Formula, Symmetry, Functional, Result
Ag2S3, Fdd2, "HSE06 with spin-orbit coupling where it matters, at 300 K", HSE06 density-of-states hole mass m_dh 0.63 m0; conduction-band DOS effective mass from HSE06 1.16 m0
LiH, Fm-3m, "HSE06 with spin-orbit coupling where it matters, at 300 K", HSE06 density-of-states hole mass m_dh 2.70 m0